Calculated properties

α-quartz SiO2 (0001) [P3221, #154], 5.5 Å slab; HSE06@PBE; valence band maximum below the vacuum level: 9.61 eV [measured: SiO2 (amorphous): ionisation energy = 9.4 eV]
AlTaO4 [C2/m], (100) surface, 17.4 Å film; DFT (LDA); valence band maximum below the vacuum level: 7.80 eV